DFT results

Within DFT (r2SCAN), SrMg3SnN4 [Cm] is found to have a closest Sn–N contact distance of 2.02 Å, a closest Mg–N contact distance of 2.03 Å and a closest Sr–N contact distance of 2.73 Å.